Calculated properties

interstitial F in the subsurface of Si-terminated TaSi₂(10-12) (F: 1.0 at./nm², strongest-binding site ≤ 2.15 Å deep) was studied in rev-vdW-DF2 (remark: a host atom moved far off its site), where its height of the fluorine atom over the uppermost atoms of the pristine surface equals -2.05 Å, its closest fluorine–silicon contact distance equals 1.85 Å, its closest fluorine–tantalum contact distance equals 2.23 Å and its Bader effective charge of F equals -0.91 e. gaseous GeO⁺ (doublet, cation of: germanium monoxide) was studied in ωB97X-D3(BJ), where its Ge Hirshfeld charge equals 1.06 e, its O Hirshfeld charge equals -0.06 e, its Hirshfeld spin population on the Ge atom equals 0.07 and its Hirshfeld spin population on the O atom equals 0.93. Within ωB97M-V//ωB97X-D3(BJ), gaseous InF2(NH2) (name: amidodifluoroindium) (remark: not checked against measurements) is found to have a vertical IE of 10.77 eV, an adiabatic ionization energy (AIE) of 9.80 eV, a vertical EA of 0.55 eV, an adiabatic electron affinity EA_ad of 1.64 eV and a vertical photodetachment energy of the anion of 2.86 eV. Within r2SCAN on r2SCAN+rVV10 geometries, a Hf atom (in Cl3Hf; bonded to 3 Cl, and to 2 O of the surface) of the adsorbed product of the step O-H* + HfCl4 → O-HfCl3* + HCl on amorphous SiO₂ bearing 4.1 OH groups per square nanometer (adsorption density 0.69 nm⁻²) (remark: one small patch, and a learned potential made the glass; the surface is metastable, as it has a lower form; the product may have lower forms) is found to have a Bader atomic charge q(Hf) in the electronic ground state of 2.47 e, a final-state partial charge on Hf from Bader analysis, including the charge of the core hole of 2.52 e and a number of electrons gained by the adsorbate on core-hole formation from Bader analysis, which overestimates the charge transfer of 0.30.